Simulation summary

[phonons alone in r2SCAN, at 300 K] tetragonal HgPd₅Sb (P4/mmm): electronic mean free path ℓ at T = 300 K calculated with r²SCAN = 18.4 nm